Computed values

Within r2SCAN meta-GGA, La2PtSn2 in C2/m is found to have a states at the Fermi level per eV per atom of its element (La 5d) of 0.97, a states at the Fermi level per eV per atom of its element (La 4f) of 0.087, a states at the Fermi level per eV per atom of its element (Pt 5d) of 0.20, a states at the Fermi level per eV per atom of its element (Sn 5s) of 0.025 and a states at the Fermi level per eV per atom of its element (Sn 5p) of 0.29.

Within r2SCAN meta-GGA, La3AuC in C2/m is found to have a states at the Fermi level per eV per atom of its element (La 5d) of 0.61, a states at the Fermi level per eV per atom of its element (La 4f) of 0.053, a states at the Fermi level per eV per atom of its element (Au 5d) of 0.042 and a states at the Fermi level per eV per atom of its element (C 2p) of 0.14.

TbCuSb2 in P4/nmm was studied in r2SCAN meta-GGA, where its states at the Fermi level per eV per atom of its element (Tb 5d) equals 0.25, its states at the Fermi level per eV per atom of its element (Cu 3d) equals 0.096, its states at the Fermi level per eV per atom of its element (Sb 5s) equals 0.029 and its states at the Fermi level per eV per atom of its element (Sb 5p) equals 0.36.

CaLaAu2 in P2_1/m was studied in r2SCAN meta-GGA, where its states at the Fermi level per eV per atom of its element (Ca 3d) equals 0.44, its states at the Fermi level per eV per atom of its element (La 5d) equals 1.31, its states at the Fermi level per eV per atom of its element (La 4f) equals 0.13 and its states at the Fermi level per eV per atom of its element (Au 5d) equals 0.049.